formula & case & theory & remark & log10(k1/s⁻¹), forward step, T = 200 °C & log10(k1/s⁻¹), forward step, T = 300 °C & log10(k1/s⁻¹), forward step, T = 400 °C \\
\hline
reaction Sc(Me-amd)Cp2* → ScCp2* + Me-amd* on Sc/Si-terminated ScSi(010) (axes c < a < b) & Me-amd: N,N'-dimethylacetamidinate & harmonic transition-state theory on rev-vdW-DF2 & this method missed its lab check on barriers; an adsorbate's ring lies on the surface, and has nearly left its metal & 4.5 & 6.2 & 7.3 \\